First-principles data

tetragonal PtRhMnHf (space group I-4m2) by DFT (r2SCAN) → resistivity–mean free path product along the worst axis 35.3 ×10⁻¹⁶ Ω m², charge-current spin polarization P<sub>j</sub> 1 %
C16H40Br6Mg4O5 (space group I-4) by r2SCAN+rVV10 → average QTAIM charge of Mg 1.73 e, average QTAIM charge of H 0.03 e, average QTAIM charge of C 0.21 e, average QTAIM charge of O -1.30 e, average QTAIM charge of Br -0.83 e
wurtzite BeTe (space group P63mc) by r2SCAN shifted to the HSE06 gap + spin-orbit coupling → refractive index in the long-wavelength limit 2.60, electronic dielectric constant 6.77, refractive index n (λ = 589 nm) 2.75, birefringence Δn at long wavelengths 0.030, birefringence (λ = 589 nm) 0.041, V<sub>d</sub> 15 [expt.: BeTe (F-43m): refractive index = 2.65 (at 589 nm); BeTe (zinc blende, F-43m): electronic permittivity = 7 (298 K, infrared reflection)]
rhombohedral ScY<sub>3</sub>Cs<sub>4</sub>Te<sub>8</sub> (space group R-3m) by r2SCAN+rVV10 → average QTAIM charge of Cs 0.75 e, average QTAIM charge of Y 1.88 e, average QTAIM charge of Sc 1.74 e, average QTAIM charge of Te -1.30 e
tetragonal Ni<sub>2</sub>Ti<sub>2</sub>Mg (space group P4/mbm) by DFT (r2SCAN) → shortest Ti–Ni distance 2.53 Å, shortest Mg–Ni distance 2.77 Å
In2Te3 (space group C2/m) by r2SCAN + spin-orbit coupling → valence-band spin-splitting energy 0.00 meV, α (VB spin splitting) 0.00 eV Å, conduction band spin-splitting energy 0.00 meV, spin-splitting strength α in the conduction band 0.00 eV Å
Sr2EuMoO6 (space group C2/m) by DFT (r2SCAN) → net magnetic moment μ 0.70 μB per atom
YGa2Sb (space group P4/mmm) by DFT (r2SCAN) → ε<sub>2</sub> at 3 eV excluding the intraband (Drude) term 14, ε<sub>2</sub> at 5 eV excluding the intraband (Drude) term 6.9
orthorhombic Li<sub>5</sub>SbS<sub>3</sub>I<sub>2</sub> (space group Pnnm) by DFT (r2SCAN) → electric field gradient V<sub>zz</sub> at Sb -27.0 ×10²¹ V/m², Sb quadrupolar asymmetry parameter η<sub>Q</sub> 0.02, Sb quadrupolar coupling magnitude 354 MHz, highest ν<sub>NQR</sub>(Sb) 106 MHz
rhombohedral Sn<sub>3</sub>Co<sub>2</sub>S<sub>3</sub> (space group R-3) by r2SCAN shifted to the HSE06 gap → theoretical blueshift of the absorption onset from the bandgap 0.32 eV, photon energy hν at the 10 per micron onset of direct absorption 1.80 eV, coefficient of direct absorption for 589 nm light 31 per μm, maximum theoretical PV efficiency for a 0.5-micrometer-thick absorber (direct absorption only) 22.5 %
hexagonal GaRhMg (space group P-62m) by DFT (r2SCAN) → V/N 16.2 Å³ per atom
monoclinic In<sub>2</sub>K<sub>3</sub>I<sub>5</sub> (space group C2/m) by r2SCAN+rVV10 → electron band mass 0.68 m₀
tetragonal ZnMg<sub>14</sub>CaO<sub>16</sub> (space group P4/mmm) by hybrid DFT (HSE06) → theoretical electronic band gap E<sub>g</sub> with SOC included 5.57 eV
hexagonal PtLaGe (space group P-6m2) by DFT (r2SCAN) → real part of the relative permittivity at 633 nm -5.9, ε″(633 nm) 10
monoclinic Co<sub>3</sub>Ag<sub>2</sub>F<sub>8</sub> (space group C2/m) by r2SCAN+U → T<sub>CW</sub> 9.7 K
orthorhombic Ba<sub>3</sub>Ge<sub>2</sub>Si (space group Pnma) by DFT (r2SCAN) → N(E<sub>F</sub>) 0.41 per eV per atom
KGaS2 (space group C2/c) by DFT (r2SCAN) → energy above hull (E<sub>hull</sub>) 0.0 meV per atom, cohesive energy of the solid 3.64 eV atom⁻¹, D<sub>calc</sub> 2.88 g cm⁻³
cubic Co<sub>6</sub>Sc<sub>12</sub>Ge (space group Im-3) by DFT (r2SCAN) → N(E<sub>F</sub>) 0.41 per eV per atom
cubic Co<sub>6</sub>Y<sub>12</sub>Sr (space group Im-3) by DFT (r2SCAN) → highest ν<sub>NQR</sub>(Co) 6.97 MHz
monoclinic PdSrGeO<sub>5</sub> (space group C2/c) by DFT (r2SCAN) → electron band mass 1.00 m₀
B2 ZnZr by DFT (r2SCAN) → elastic stiffness C11 155 GPa, elastic stiffness C12 94.9 GPa, elastic stiffness C44 77.7 GPa
monoclinic IrAg<sub>3</sub>I<sub>2</sub>Cl<sub>6</sub> (space group C2/m) by r2SCAN+rVV10 → CIELAB lightness 42, a* value -7, CIE 1976 b* coordinate -10, chroma (C*<sub>ab</sub>) 12
Ba2ReH7 (space group Fmm2) by DFT (r2SCAN) → energy offset between the first and second valence bands 0.00 eV
orthorhombic Zn<sub>11</sub>Hf<sub>3</sub> (space group Immm) by DFT (r2SCAN) → reflectance trough wavelength 420 nm, reflectance R(λ<sub>dip</sub>) 43 %